{"compound": "amorphous In-Ga-Zn oxide (In:Ga:Zn = 1:2:1)", "system": "O atom (bonded to 3 Ga; 3.21 Å from the defect) at an O vacancy (charge 0; the missing O was bonded to 1 In, 2 Ga and 1 Zn; nearest metals In at 1.4 Å, Ga at 1.8 Å, Zn at 2.5 Å, Ga at 2.5 Å and Ga at 3.5 Å)", "method": "r2SCAN", "remark": "not checked against measurements; a learned potential made the glass; with the core hole its sign may differ", "initial-state O 1s core-level binding energy shift relative to the O average in the defect-free film [eV]": 0.01, "defect-induced initial-state shift in the O 1s binding energy of the same atom [eV]": -0.11}
{"compound": "gas-phase dissociation Ge(OH)(dmap)⁻ (rearranged) → Ge(dmap) + OH⁻", "system": "dmap: 1-dimethylamino-2-propoxo", "method": "ωB97M-V//ωB97X-D3(BJ)", "remark": "not checked against measurements; the ion is at best metastable; a dipole-bound anion wouldn't show in this basis", "D(0 K) [eV]": 2.39}
{"compound": "a-InGaZnO4 (cooling rate 270 K/ps)", "system": "O atom (bonded to 2 In, 1 Ga and 1 Zn; 3.34 Å from the defect) at an O vacancy (charge 0; the missing O was bonded to 3 In and 1 Ga; nearest metals In at 1.5 Å, In at 2.1 Å, In at 2.4 Å, Ga at 2.8 Å and In at 3.7 Å)", "method": "r2SCAN", "remark": "such values missed their lab check; a learned potential made the glass", "electric quadrupole coupling constant C_Q of the O-17 nucleus [MHz]": 3.32, "electric field gradient asymmetry parameter": 0.84}
{"compound": "loss of one H atom from adsorbed NHNH to the W(110) surface, leaving NHN* and H*", "method": "rev-vdW-DF2", "TS N···H distance (bond cleavage) [Å]": 1.46, "transition-state imaginary-mode wavenumber with immobile slab atoms, sign dropped [cm-1]": 1218, "total net Bader charge of the adsorbed species in the TS geometry [e]": -1.27, "E_ZPE(TS) − E_ZPE(IS) [eV]": -0.18}
{"compound": "tetragonal MoSi2", "space_group": "I4/mmm", "system": "substrate-free layer, 1.17 nm thick, parallel to the (001) plane, 9 atomic layers, both faces Si-terminated and cut 1.29 Å above the next Mo layer, 300 K, current along [010]", "method": "RPBE on rescaled r2SCAN geometries", "remark": "not checked against measurements", "G_ball/W (ΔEF = -0.2 eV) [G₀/nm]": 7.17, "G_ball/W (ΔEF = -0.1 eV) [G₀/nm]": 3.57, "G_ball/W (ΔEF = +0.1 eV) [G₀/nm]": 4.82, "G_ball/W (ΔEF = +0.2 eV) [G₀/nm]": 6.26}
{"compound": "amorphous indium gallium zinc oxide with an atomic ratio of In:Ga:Zn = 2:1:3", "system": "Ga atom (bonded to 4 O; 2.54 Å from the defect) at interstitial H (charge -1; as a hydroxyl; nearest metals Zn at 2.4 Å, Ga at 2.5 Å, In at 2.7 Å, In at 2.7 Å and In at 2.7 Å)", "method": "HSE06 on r2SCAN geometries", "remark": "such values missed their lab check; a learned potential made the glass; metals trap two of the electrons, and in HSE06 such forms are almost never as stable as charge +1; includes a lasting rearrangement of the glass", "C_Q (e²qQ/h) of ⁷¹Ga [MHz]": 15.2}
{"compound": "gaseous InMe(NH3)", "system": "name: ammine(methyl)indium", "method": "r2SCAN-D4//ωB97X-D3(BJ)", "remark": "not checked against measurements; the ion is at best metastable", "VDE (anion optimizes to a loose complex of fragments) [eV]": 0.39}
{"compound": "Cl substituting for Ru at the Σ3 (112)[1-10] symmetric tilt grain boundary in CsCl-type RuAl", "system": "4.59 solute atoms per nm²", "method": "r2SCAN", "minimum Cl-Al internuclear distance [Å]": 2.46, "minimum Cl-Ru internuclear distance [Å]": 2.48, "net Bader charge of the Cl solute atom [e]": -0.90, "change in grain boundary normal expansion with respect to the clean boundary [Å]": 0.15}